Computed values

Formula	Case	Functional	Remark	Result
non-crystalline In–Ga–Zn oxide with [In]:[Ga]:[Zn] = 4:1:1	O atom (bonded to 1 In, 1 Ga and 2 Zn at 1.90 to 2.16 Å), no defects, quench #6	LAK on r2SCAN geometries	such values missed their lab check; a learned potential made the glass	NQCC C_Q for ¹⁷O -2.98 MHz
amorphous In-Zn-O with In:Zn = 1:2	O atom (bonded to 1 In and 3 Zn; 3.31 Å from the defect) at an O vacancy with one H 2.9 Å away (charge -1; as H on metal; the missing O was bonded to 1 In and 3 Zn; the metals nearest to the vacant site are Zn at 1.5 Å, Zn at 1.6 Å, Zn at 1.9 Å, In at 2.7 Å and In at 2.9 Å)	LAK on r2SCAN geometries	such values missed their lab check; a learned potential made the glass; metals trap two of the electrons, and in HSE06 such forms are almost never as stable as charge +1	NQCC C_Q for ¹⁷O -1.63 MHz
amorphous Ga-Zn-O with Ga:Zn = 1:5	O atom (bonded to 1 Ga and 3 Zn; to 1 Ga and 2 Zn without the defect; 2.59 Å from the defect) at an O vacancy holding two H (charge +2; as one H on metal and a hydroxyl; the missing O was bonded to 1 Ga and 3 Zn; nearest metals Ga at 1.7 Å, Zn at 2.1 Å, Zn at 2.1 Å, Zn at 2.3 Å and Zn at 3.4 Å)	r²SCAN	such values missed their lab check; a learned potential made the glass	NQCC C_Q for ¹⁷O -1.44 MHz; quadrupole asymmetry parameter η 0.54
amorphous In-Zn-O with In:Zn = 1:1	O atom (bonded to 4 In; 3.73 Å from the defect) at interstitial H (charge -1; as H on metal; nearest metals In at 1.9 Å, Zn at 2.0 Å, In at 2.2 Å, In at 3.0 Å and In at 3.4 Å)	LAK on r2SCAN geometries	such values missed their lab check; a learned potential made the glass; usually not the lowest form at this charge; includes a lasting rearrangement of the glass	NQCC C_Q for ¹⁷O 2.61 MHz
non-crystalline In–Ga–Zn oxide with [In]:[Ga]:[Zn] = 1:2:1	O atom (bonded to 1 In, 1 Ga and 1 Zn at 1.84 to 2.14 Å), no defects, quench #7	r2SCAN with semicore states	such values missed their lab check; a learned potential made the glass	NQCC C_Q for ¹⁷O 4.63 MHz
non-crystalline In–Ga–Zn oxide with [In]:[Ga]:[Zn] = 1:1:4	O atom (bonded to 1 In, 1 Ga and 1 Zn; 3.00 Å from the defect) at an O vacancy (charge +2; the missing O was bonded to 1 Ga and 3 Zn; nearest metals Ga at 1.8 Å, Zn at 2.0 Å, Zn at 2.3 Å, Zn at 2.5 Å and Ga at 2.9 Å)	LAK on r2SCAN geometries	such values missed their lab check; a learned potential made the glass	NQCC C_Q for ¹⁷O 3.53 MHz
non-crystalline In–Ga–Zn oxide with [In]:[Ga]:[Zn] = 1:4:1	O atom (bonded to 2 Ga and 1 Zn at 1.81 to 2.01 Å), no defects, quench #3	r2SCAN with semicore states	such values missed their lab check; a learned potential made the glass	NQCC C_Q for ¹⁷O 5.11 MHz
amorphous Ga-Zn-O with Ga:Zn = 5:1	O atom (bonded to 3 Ga at 1.84 to 1.93 Å) (the lower in coupling of 2 such), no defects, quench #3	LAK on r2SCAN geometries	such values missed their lab check; a learned potential made the glass	NQCC C_Q for ¹⁷O 5.58 MHz
non-crystalline In–Ga–Zn oxide with [In]:[Ga]:[Zn] = 3:2:1	O atom (bonded to 3 In and 1 Ga; 3.25 Å from the defect) at an O vacancy with one H 6.8 Å away (charge +1; as H on metal; the missing O was bonded to 2 In, 1 Ga and 1 Zn; the metals nearest to the vacant site are Zn at 1.9 Å, In at 1.9 Å, Ga at 2.3 Å, In at 2.5 Å and In at 3.4 Å)	r²SCAN	such values missed their lab check; a learned potential made the glass; includes a lasting rearrangement of the glass	NQCC C_Q for ¹⁷O 1.96 MHz; quadrupole asymmetry parameter η 0.70
non-crystalline In–Ga–Zn oxide with [In]:[Ga]:[Zn] = 2:1:3	O atom (bonded to 2 In and 2 Zn; 2.84 Å from the defect) at an O vacancy holding two H (charge +2; as one H on metal and a hydroxyl; the missing O was bonded to 3 In and 1 Zn; nearest metals In at 2.1 Å, In at 2.1 Å, Zn at 2.5 Å, In at 2.6 Å and Zn at 3.2 Å)	HSE06 on r2SCAN geometries	such values missed their lab check; a learned potential made the glass	NQCC C_Q for ¹⁷O 1.86 MHz
amorphous In-Ga-Zn oxide (In:Ga:Zn = 1:3:2)	O atom (bonded to 1 In and 2 Ga; 1.56 Å from the defect) at interstitial H (charge +1; as a hydroxyl; nearest metals Ga at 2.3 Å, Zn at 2.4 Å, Zn at 2.4 Å, Ga at 2.7 Å and Zn at 2.7 Å)	HSE06 on r2SCAN geometries	such values missed their lab check; a learned potential made the glass; the sign means little, as η is near 1	NQCC C_Q for ¹⁷O -4.56 MHz
non-crystalline In–Ga–Zn oxide with [In]:[Ga]:[Zn] = 3:1:1	O atom (bonded to 3 In; 3.93 Å from the defect) at interstitial H (charge -1; as a hydroxyl; nearest metals In at 2.6 Å, Zn at 2.8 Å, In at 2.8 Å, In at 2.9 Å and In at 3.0 Å)	HSE06 on r2SCAN geometries	such values missed their lab check; a learned potential made the glass; it may ionize in a larger cell; metals trap two of the electrons, and in HSE06 such forms are almost never as stable as charge +1; includes a lasting rearrangement of the glass	NQCC C_Q for ¹⁷O 5.48 MHz